First-principles data

[DD-PBE0 on HSE06 geometries] ZrHfO4 [Pc], Co_Hf, polar orthorhombic phase, Hf and Zr in alternate (001) planes, charge 0, spin 5/2, about C1 symmetry, nucleus: O with 1 Co at 2.09 Å, 1 Hf at 2.10 Å and 2 Zr at 2.12 to 2.23 Å, 2.09 Å from the atom with the most spin (remark: a lower, rearranged state exists): isotropic ¹⁷O hyperfine coupling a = -9.78 MHz, axial ¹⁷O hyperfine coupling b (A∥ = a + 2b) = -4.11 MHz, quadrupole coupling eQVzz/h of ¹⁷O = -1.05 MHz, net spin on the atom (in its Voronoi cell) = 0.105 electrons